Calculated properties

Ta2CSb in P63/mmc, no. 194 was studied in HSE06, where its density of states within about 0.2 eV of the Fermi level equals 0.345 states/eV per atom, its shear modulus (Hill average) equals 103.3 GPa, its Young's modulus (Hill average) equals 264.9 GPa, its elastic constant C11 equals 313.7 GPa, its elastic constant C12 equals 128.6 GPa and its elastic constant C13 equals 151.1 GPa.
K2RbNaOI2 in I4mm, no. 107 was studied in PBEsol, where its volume equals 33.5 Å³ per atom.